Simulation summary

Q: What does PBEsol give for VWN (P4/nmm)?
A: The electronic DOS in a window of about ±0.2 eV centered on the Fermi energy is 0.438 states/eV per atom, the polycrystalline shear modulus in the Voigt-Reuss-Hill approximation is 162.2 GPa, the polycrystalline Young's modulus (Hill) is 417.2 GPa, the C11 is 577.3 GPa, the C12 is 284.7 GPa and the C13 is 172.0 GPa.

Q: What does PBE give for NbMoN2 (Pmm2)?
A: The electronic DOS in a window of about ±0.2 eV centered on the Fermi energy is 0.390 states/eV per atom and the average vF is 4.599 10⁵ m/s.